- MnW5Si2 [P-4m2]: MACE-MPA-0 (machine-learned potential) bulk modulus 262 GPa
- La2MgZnN [P4/mmm, #123]: HSE06 theoretical band gap 0.00 eV
- Cd2InN [R-3m, #166]: SevenNet-l3i5 (machine-learned potential) shear modulus (Hill average) 14.69 GPa, Young's modulus (Hill average) 40.53 GPa, elastic constant C11 80.71 GPa, elastic constant C12 47.83 GPa, elastic constant C13 42.93 GPa, elastic constant C33 76.98 GPa
- NiCdGa [Amm2, #38]: PBEsol bulk modulus 103 GPa
- BaLa2SnO6 [R3, #146], uniaxial ε_[0001] = +3%, ε⊥ = 0: r2SCAN energy relative to the unstrained cell 4.674 meV/atom, uniaxial stress, positive in tension 2.919 GPa
- ordered Mg0.4Cd0.6S0.2Se0.8 [R3m, #160], (0001) in-plane biaxial strain of -0.75%: r2SCAN static dielectric constant 8.3
- Pt3In4 [Cmmm, #65]: r2SCAN volume 19.4 Å³ per atom
- BaMnSnSb [Cmcm, #63]: HSE06 magnetic moment 1.14 μB per atom
- VSTe [P3m1, #156]: LDA (remark: doubtful) volume 20.0 Å³ per atom
- Zn3S2Se [I-4m2, #119], (100) in-plane biaxial strain of -1%: HSE06 theoretical band gap 2.96 eV
- BaRh2Si [R-3m, #166]: PBEsol lowest optical phonon at the zone centre (negative if imaginary) 62.65 cm⁻¹, resistivity from phonons at 300 K (in the basal plane) 24.62 μΩ cm, resistivity from phonons at 300 K (along c) 34.69 μΩ cm, electron-phonon coupling constant λ 0.317, electrons' mean free path at 300 K 6.860 nm
- KAlSe2 [C2, #5]: r2SCAN formation energy -1.30 eV per atom
- hcp Al, uniaxially strained by -1.6% along [0001]: MS2 density of states within about 0.2 eV of the Fermi level 0.406 states/eV per atom, mean Fermi velocity 15.22 10⁵ m/s, uniaxial stress, positive in tension -1.958 GPa
- YScO2H2 [P-4m2, #115]: LDA volume 10.5 Å³ per atom
- K2CaCl4 [C2/m, #12], (010) in-plane biaxial strain of -1%: HSEsol theoretical smallest direct gap 6.354 eV
- Nb4N5 [I4/m, #87], uniaxially strained by -0.75% along [100]: PBEsol density of states within about 0.2 eV of the Fermi level 0.205 states/eV per atom, energy relative to the unstrained cell 0.997 meV/atom, uniaxial stress, positive in tension -3.919 GPa